Computed values

## BaPbSn$_{2}$O$_{6}$ (Pmm2, No. 25), biaxially strained by +2% in the (100) plane
SevenNet-0 (machine-learned potential) results
strain energy per atom: 8.678 meV atom⁻¹
average in-plane stress (σ$_{xx}$ + σ$_{yy}$)/2 (tensile > 0): 4.516 GPa

## Fe3Co3PtNi5 (Pm), -2.4% uniaxial strain along [001]
PET-OMat-S (machine-learned potential) results
strain energy per atom: 3.569 meV atom⁻¹
longitudinal stress in uniaxial tension (+) or compression (−): -4.080 GPa

## CuPt-ordered In$_{2}$PAs, biaxially strained by +3% in the (0001) plane
PBE results
strain energy per atom: 16.09 meV atom⁻¹
average in-plane stress (σ$_{xx}$ + σ$_{yy}$)/2 (tensile > 0): 3.139 GPa

## Zr$_{2}$TiMoN$_{4}$ (I$\bar{4}$m2, No. 119), biaxially strained by +1% in the (001) plane
PET-OMAD-S (machine-learned potential) results
strain energy per atom: 4.088 meV atom⁻¹
average in-plane stress (σ$_{xx}$ + σ$_{yy}$)/2 (tensile > 0): 5.877 GPa

## Y$_{2}$Hf$_{2}$O$_{7}$ pyrochlore, biaxially strained by -2% in the (001) plane
PBEsol results
strain energy per atom: 12.35 meV atom⁻¹
average in-plane stress (σ$_{xx}$ + σ$_{yy}$)/2 (tensile > 0): -7.689 GPa

## Rb3Ge3Br2ClI6 (Cm), -1.5% biaxial strain in the (001) plane
MACE-MPA-0+D3(BJ) (machine-learned potential) results
strain energy per atom: 1.286 meV atom⁻¹
average in-plane stress (σ$_{xx}$ + σ$_{yy}$)/2 (tensile > 0): -0.357 GPa

## Ba$_{3}$ZrHf$_{2}$O$_{9}$ (P4/mmm, No. 123), biaxially strained by +1% in the (001) plane
r²SCAN results
strain energy per atom: 3.043 meV atom⁻¹
average in-plane stress (σ$_{xx}$ + σ$_{yy}$)/2 (tensile > 0): 3.614 GPa

## TbAs (Fm$\bar{3}$m, No. 225), biaxially strained by -2.25% in the (001) plane
PBE results
remark: doubtful: it includes the strain energy of another functional's geometry
strain energy per atom: 41.72 meV atom⁻¹